First-principles data

formula  space group  system  expt.  functional  remark  E_f [eV atom⁻¹]
TiO2(B)  #12  -  TiO2 (phase not stated): formation enthalpy -944.7 kJ/mol (298 K)  DFT (LDA)  doubtful: it includes the strain energy of another functional's geometry  -3.42
tetragonal Al3CuSb2Te2  #115  -  -  r2SCAN+SOC  doubtful: it includes the strain energy of another functional's geometry  -0.33
monoclinic ZnLiRbS2  #15  -  -  DFT-HSE06  -  -1.21
monoclinic ZnAuY2  #6  -  -  DFT-PBEsol  -  -0.61
monoclinic Pt2ZrHfS6Se2  #8  -  -  PET-OMAD-S+D3(BJ) (machine-learned potential)  -  -1.07
Ni2In-type CaH2  #194  relaxed from Cmcm  CaH2 (Pnma): formation enthalpy -189 kJ/mol (298.15 K)  DFT-r2SCAN  -  -0.61
orthorhombic CuIrRuTa  #47  -  -  BLYP  doubtful: it includes the strain energy of another functional's geometry  -0.27
rhombohedral ZnPd3CuHf  #160  -  -  N12  -  -0.38
monoclinic SnSi7Ge2  #8  -  -  DFT-r2SCAN  -  0.06
cubic Li2CsSb  #225  -  -  SevenNet-l3i5 (machine-learned potential)  -  -0.34
tetragonal W3B2  #127  -  -  DFT-r2SCAN  -  -0.28
monoclinic Al5GaSb5As  #8  -  -  rVV10  -  -0.21
tetragonal CdMgGe2As4  #82  -  -  AM05  doubtful: it includes the strain energy of another functional's geometry  -0.14
Ba2Co3IrCu2  Pm  -  -  r2SCAN+rVV10  doubtful: it includes the strain energy of another functional's geometry  0.09
cubic AgAl5Se8  #216  -  -  DFT-r2SCAN  -  -0.87
hexagonal Ag3In2Sr  #191  -  -  WC  doubtful: it includes the strain energy of another functional's geometry  -0.25